Computed values

According to HSE06 ΔSCF on r2SCAN+rVV10 geometries, a Sb atom (in C6H18BiClSbSi2; bonded to 2 Si and Bi) of the adsorbed product of the step O-BiCl2* + Sb(SiMe3)3 → O-BiCl(Sb(SiMe3)2)* + SiMe3Cl (earlier: BiCl3 binds at O-H and loses Cl as HCl) on α-cristobalite SiO2(101) surface with 4.9 single silanol groups per nm² (coverage 0.61 per nm²) (remark: not checked against measurements; the product may have lower forms; less sure, as electrons probably drifted into a level that the hole pulls down) has a core-level Sb 3d5/2 binding-energy shift (relative to Sb bonded to 3 Si in gaseous Sb(SiMe3)3) of 0.22 eV.